{"compound": "amorphous indium-gallium oxide (1:5 In:Ga)", "system": "Ga atom (bonded to 4 O; 3.80 Å from the defect) at an O vacancy holding one H (charge +1; as H on metal; the missing O was bonded to 3 Ga; nearest metals Ga at 1.9 Å, Ga at 2.1 Å, Ga at 2.3 Å, In at 3.0 Å and Ga at 3.4 Å)", "method": "r2SCAN meta-GGA", "remark": "not checked against measurements; a learned potential made the glass; without the cell's charged background, about 0.2 eV higher per unit of positive charge; with the core hole its sign may differ", "initial-state Ga 1s binding-energy shift (relative to its element's mean in the defect-free film) [eV]": 0.18, "initial-state Ga 1s binding-energy shift (relative to the same atom without the defect) [eV]": 0.28}
{"compound": "InGaZnO4 (amorphous, quench rate = 3 K/ps)", "system": "Ga atom (bonded to 4 O; 3.25 Å from the defect) at an O vacancy holding one H (charge +1; as H on metal; the missing O was bonded to 1 In and 2 Ga; nearest metals Ga at 1.5 Å, Ga at 2.0 Å, In at 2.5 Å, In at 3.2 Å and Ga at 3.6 Å)", "method": "r2SCAN meta-GGA", "remark": "not checked against measurements; a learned potential made the glass; includes a lasting rearrangement of the glass; without the cell's charged background, about 0.2 eV higher per unit of positive charge; with the core hole its sign may differ", "initial-state Ga 1s binding-energy shift (relative to its element's mean in the defect-free film) [eV]": 0.22, "initial-state Ga 1s binding-energy shift (relative to the same atom without the defect) [eV]": -0.07}
{"compound": "amorphous indium-gallium oxide (1:1 In:Ga)", "system": "Ga atom (bonded to 4 O and 1 H; to 5 O without the defect; 1.89 Å from the defect) at an O vacancy holding one H (charge -1; as H on metal; the missing O was bonded to 1 In and 2 Ga; nearest metals Ga at 1.9 Å, Ga at 2.0 Å, In at 2.2 Å, In at 3.1 Å and Ga at 3.2 Å)", "method": "r2SCAN meta-GGA", "remark": "not checked against measurements; a learned potential made the glass; it may ionize in a larger cell; metals trap two of the electrons, and in HSE06 such forms are almost never as stable as charge +1; without the cell's charged background, about 0.2 eV higher per unit of positive charge; with the core hole its sign may differ", "initial-state Ga 1s binding-energy shift (relative to its element's mean in the defect-free film) [eV]": 0.67, "initial-state Ga 1s binding-energy shift (relative to the same atom without the defect) [eV]": 0.36}
{"compound": "glassy Ga2O3", "system": "Ga atom (with a share of the trapped electrons; neighbours O at 1.89, 1.91 and 1.93 Å; nearest metal Ga at 2.37 Å; 3.17 Å from the defect) at interstitial H (charge -1; as a hydroxyl; nearest metals Ga at 2.4 Å, Ga at 2.7 Å, Ga at 2.8 Å, Ga at 2.9 Å and Ga at 3.1 Å)", "method": "r2SCAN meta-GGA", "remark": "not checked against measurements; a learned potential made the glass; metals trap two of the electrons, and in HSE06 such forms are almost never as stable as charge +1; without the cell's charged background, about 0.2 eV higher per unit of positive charge; with the core hole its sign may differ", "initial-state Ga 1s binding-energy shift (relative to its element's mean in the defect-free film) [eV]": -0.24, "initial-state Ga 1s binding-energy shift (relative to the same atom without the defect) [eV]": -0.14}
{"compound": "amorphous In-Ga-Zn oxide (In:Ga:Zn = 1:1:2)", "system": "Ga atom (neighbours O at 1.85, 1.86 and 1.86 Å; H at 1.58 Å; nearest metal Zn at 2.89 Å; 1.58 Å from the defect) at interstitial H (charge -1; as H on metal; nearest metals Ga at 1.6 Å, Zn at 2.1 Å, Zn at 3.0 Å, In at 3.2 Å and Zn at 3.3 Å)", "method": "r2SCAN meta-GGA", "remark": "not checked against measurements; a learned potential made the glass; usually not the lowest form at this charge; includes a lasting rearrangement of the glass; without the cell's charged background, about 0.2 eV higher per unit of positive charge; with the core hole its sign may differ", "initial-state Ga 1s binding-energy shift (relative to its element's mean in the defect-free film) [eV]": 0.07, "initial-state Ga 1s binding-energy shift (relative to the same atom without the defect) [eV]": 0.35}
{"compound": "non-crystalline In–Ga–Zn oxide with [In]:[Ga]:[Zn] = 3:1:1", "system": "Ga atom (with a share of the trapped electrons; neighbours O at 1.86, 1.88 and 1.95 Å; nearest metal Zn at 2.34 Å; 2.62 Å from the defect) at interstitial H (charge -1; as a hydroxyl; nearest metals Zn at 2.3 Å, Zn at 2.4 Å, Ga at 2.5 Å, Ga at 2.6 Å and In at 2.6 Å)", "method": "r2SCAN meta-GGA", "remark": "not checked against measurements; a learned potential made the glass; it may ionize in a larger cell; metals trap two of the electrons, and in HSE06 such forms are almost never as stable as charge +1; without the cell's charged background, about 0.2 eV higher per unit of positive charge; with the core hole its sign may differ", "initial-state Ga 1s binding-energy shift (relative to its element's mean in the defect-free film) [eV]": -0.16, "initial-state Ga 1s binding-energy shift (relative to the same atom without the defect) [eV]": -0.21}
{"compound": "non-crystalline In–Ga–Zn oxide with [In]:[Ga]:[Zn] = 2:1:1", "system": "Ga atom (neighbours O at 1.83, 1.87 and 1.89 Å; H at 1.60 Å; nearest metal Ga at 3.14 Å; 1.6 Å from the defect) at interstitial H (charge -1; as H on metal; nearest metals Ga at 1.6 Å, In at 2.1 Å, Ga at 2.9 Å, Ga at 3.3 Å and Ga at 3.7 Å)", "method": "r2SCAN meta-GGA", "remark": "not checked against measurements; a learned potential made the glass; usually not the lowest form at this charge; includes a lasting rearrangement of the glass; without the cell's charged background, about 0.2 eV higher per unit of positive charge; with the core hole its sign may differ", "initial-state Ga 1s binding-energy shift (relative to its element's mean in the defect-free film) [eV]": -0.17, "initial-state Ga 1s binding-energy shift (relative to the same atom without the defect) [eV]": -0.23}
{"compound": "non-crystalline In–Ga–Zn oxide with [In]:[Ga]:[Zn] = 5:1:3", "system": "Ga atom (bonded to 4 O; 2.93 Å from the defect) at an O vacancy (charge +2; the missing O was bonded to 1 In, 1 Ga and 2 Zn; nearest metals Zn at 2.0 Å, Zn at 2.3 Å, In at 2.6 Å, Ga at 2.9 Å and Ga at 3.2 Å)", "method": "r2SCAN meta-GGA", "remark": "not checked against measurements; a learned potential made the glass; includes a lasting rearrangement of the glass; without the cell's charged background, about 0.2 eV higher per unit of positive charge; with the core hole its sign may differ", "initial-state Ga 1s binding-energy shift (relative to its element's mean in the defect-free film) [eV]": -0.12, "initial-state Ga 1s binding-energy shift (relative to the same atom without the defect) [eV]": -0.13}
{"compound": "non-crystalline In–Ga–Zn oxide with [In]:[Ga]:[Zn] = 2:1:2", "system": "Ga atom (bonded to 5 O; 2.60 Å from the defect) at interstitial H (charge -1; as a hydroxyl; nearest metals Zn at 2.4 Å, Ga at 2.5 Å, Ga at 2.6 Å, In at 2.8 Å and Ga at 2.8 Å)", "method": "r2SCAN meta-GGA", "remark": "not checked against measurements; a learned potential made the glass; the structure isn't a minimum in HSE06; it may ionize in a larger cell; metals trap two of the electrons, and in HSE06 such forms are almost never as stable as charge +1; includes a lasting rearrangement of the glass; without the cell's charged background, about 0.2 eV higher per unit of positive charge; with the core hole its sign may differ", "initial-state Ga 1s binding-energy shift (relative to its element's mean in the defect-free film) [eV]": 0.26, "initial-state Ga 1s binding-energy shift (relative to the same atom without the defect) [eV]": -0.01}
{"compound": "amorphous In-Ga-Zn oxide (In:Ga:Zn = 4:1:1)", "system": "Ga atom (bonded to 4 O; 2.67 Å from the defect) at interstitial H (charge -1; as a hydroxyl; nearest metals Zn at 2.2 Å, In at 2.4 Å, In at 2.6 Å, Ga at 2.7 Å and Zn at 3.2 Å)", "method": "r2SCAN meta-GGA", "remark": "not checked against measurements; a learned potential made the glass; the structure isn't a minimum in HSE06; metals trap two of the electrons, and in HSE06 such forms are almost never as stable as charge +1; includes a lasting rearrangement of the glass; without the cell's charged background, about 0.2 eV higher per unit of positive charge; with the core hole its sign may differ", "initial-state Ga 1s binding-energy shift (relative to its element's mean in the defect-free film) [eV]": -0.06, "initial-state Ga 1s binding-energy shift (relative to the same atom without the defect) [eV]": 0.06}
{"compound": "non-crystalline In–Ga–Zn oxide with [In]:[Ga]:[Zn] = 2:2:1", "system": "Ga atom (bonded to 4 O; 3.87 Å from the defect) at interstitial H (charge -1; as H on metal; nearest metals Ga at 1.6 Å, Ga at 2.4 Å, Zn at 2.5 Å, Zn at 3.0 Å and In at 3.5 Å)", "method": "r2SCAN meta-GGA", "remark": "not checked against measurements; a learned potential made the glass; usually not the lowest form at this charge; includes a lasting rearrangement of the glass; without the cell's charged background, about 0.2 eV higher per unit of positive charge; with the core hole its sign may differ", "initial-state Ga 1s binding-energy shift (relative to its element's mean in the defect-free film) [eV]": -0.10, "initial-state Ga 1s binding-energy shift (relative to the same atom without the defect) [eV]": -0.26}
{"compound": "amorphous gallium-zinc oxide (1:2 Ga:Zn)", "system": "Ga atom (bonded to 4 O; 3.86 Å from the defect) at interstitial H (charge +1; as a hydroxyl; nearest metals Ga at 2.4 Å, Zn at 2.5 Å, Zn at 2.5 Å, Zn at 2.6 Å and Zn at 2.8 Å)", "method": "r2SCAN meta-GGA", "remark": "not checked against measurements; a learned potential made the glass; includes a lasting rearrangement of the glass; without the cell's charged background, about 0.2 eV higher per unit of positive charge; with the core hole its sign may differ", "initial-state Ga 1s binding-energy shift (relative to its element's mean in the defect-free film) [eV]": 0.41, "initial-state Ga 1s binding-energy shift (relative to the same atom without the defect) [eV]": 0.07}